Simulation summary

We ran r2SCAN on MgHfN2 (I41/amd) and found that its calculated density is 8.59 g/cm³, its energy above the convex hull of competing phases is -158 meV atom⁻¹ and its atomisation energy per atom is 6.09 eV/atom.